Formula & Space group & Case & Functional & Remark & Result \\
\hline
Sr$_{2}$Zn$_{4}$AlGe$_{3}$ & P$\bar{4}$m2 & - & BEEF-vdW & - & DOS within ~0.4 eV of E$_{F}$ 0.235 states/eV per atom \\
Fe$_{7}$Rh & Im$\bar{3}$m & ruthenium on the rhodium site, 1 out of 4 & PBEsol & - & DOS within ~0.4 eV of E$_{F}$ 0.903 states/eV per atom; spin polarization around the Fermi energy 22.15 %; total spin magnetic moment of the cell 70.28 μB; maximum local spin moment 2.519 μB \\
GaSeF & Pnnm & - & HSE06+D3 & - & calculated smallest valence-to-conduction band gap at the same k-point 3.825 eV \\
Ag$_{2}$SbAsSe$_{2}$ & Pmn2$_{1}$ & - & WC & doubtful: it includes the strain energy of another functional's geometry & formation energy per atom -0.02 eV atom⁻¹ \\
Cd$_{6}$SSe$_{2}$Te$_{3}$ & Cm & mercury on the cadmium site (site 5 of 6), 1 out of 18 & PBEsol+D3(BJ) & - & calculated largest spacing between adjacent energy levels near the Fermi level 0.251 eV; calculated HOMO-LUMO gap 0.251 eV \\
La$_{2}$Pd$_{6}$Zn & P$\bar{3}$m1 & neutral boron interstitial defect, 27-atom cell, chemical potentials of the pure elements & r2SCAN & - & E$_{form}$ 1.01 eV \\
HfZr$_{2}$NbN$_{4}$ & R$\bar{3}$m & - & r²SCAN+SOC & - & DOS within ~0.2 eV of E$_{F}$ 0.345 states/eV per atom \\
Rb$_{2}$NbCl$_{6}$ & Fm$\bar{3}$m & neutral niobium interstitial, 36-site supercell & PBEsol & - & DOS within ~0.4 eV of E$_{F}$ 0.741 states/eV per atom \\